Computed values

When Nb$_{2}$Cu$_{3}$ (Immm) is calculated with SevenNet-0 (machine-learned potential) (remark: without LO-TO splitting), the highest-frequency Γ mode without LO–TO splitting is 217 1/cm.
When Cs$_{2}$SrSnTe$_{4}$ (I$\bar{4}$2m) is calculated with DFT (r2SCAN), the hole effective mass (harmonic mean over directions) is 0.698 m0.
When Sc$_{2}$HfO (Cmmm) is calculated with SevenNet-0 (machine-learned potential), the bulk modulus B$_{0}$ is 130 GPa.
We ran r2SCAN+D3(BJ) on CaYC$_{4}$ (Cmmm) and found that its volume per atom is 14 A^3/atom.